First-principles data

Calculations on the (11-20) surface of hcp Ag (space group P63/mmc) (7.2 Å film) with EAM (force field) yield a surface formation energy of 1.01 J/m2. Experiment gives Ag (Fm-3m) a mean surface energy of 1.14 J/m².